Crystal & Case & Theory & Remark & Result \\
\hline
BuOH adsorbed on amorphous SiO2 with 4.1 OH per nm² & coverage 0.69 per nm², intact & rev-vdW-DF2//r2SCAN+rVV10 & the same calculation in r2SCAN+rVV10 missed its lab check; one small patch, and a learned potential made the glass; the surface is metastable, as it has a lower form & E$_{ad}$ (negative values indicate attraction to the surface) -1.15 eV \\
Hf(NEt2)4 adsorbed on Si(100)-(2×1), with one OH and one H on each dimer, and every OH on the same side of the row & coverage 0.42 per nm², intact & RPBE-D3//r2SCAN+rVV10 & not checked against measurements; at best metastable, as a reacted form is lower in r2SCAN+rVV10 & E$_{ad}$ (negative values indicate attraction to the surface) -0.93 eV \\
MeSH adsorbed on hydroxylated α-Al2O3(0001), with 15.3 bridging OH per nm² & coverage 0.73 per nm², intact & ωB97M-V//r2SCAN+rVV10 & not checked against measurements & E$_{ad}$ (negative values indicate attraction to the surface) -0.46 eV \\
pyridine adsorbed on bare monoclinic HfO2(001) & coverage 0.95 per nm², intact & rev-vdW-DF2//r2SCAN+rVV10 & the surface is metastable, as it has a lower form; a bond of the surface opens & E$_{ad}$ (negative values indicate attraction to the surface) -1.86 eV \\
HfF$_{4}$/(2×1)-O/Mo(110) with half a monolayer of threefold-site O & coverage 0.89 per nm², intact & r2SCAN+rVV10 & not checked against measurements & E$_{ad}$ (negative values indicate attraction to the surface) -1.94 eV \\
N2 adsorbed on Ru(0001) precovered with 1.3 PhEt per nm² & 1.59 nm² cell, PhEt: ethylbenzene & r2SCAN+rVV10//rev-vdW-DF2 & the same calculation in rev-vdW-DF2 missed its lab check on clean surfaces & adsorption energy, with more negative values meaning stronger binding -0.81 eV \\